Calculated properties

PBE0 run on silica (space group I-4m2) finished: calculated band gap = 8.24 eV [experiment: SiO2 (phase not stated): band gap 9.0 eV (indirect)]
r2SCAN run on Zr3MnN5 (space group C2/m) finished: mean atomic volume = 13.3 Å3/atom
r2SCAN run on GdIBr (space group R3m) finished: mean atomic volume = 35.0 Å3/atom
r2SCAN run on GaSc3O4 (space group P4/mmm) finished: formation energy from the elements = -2.93 eV/atom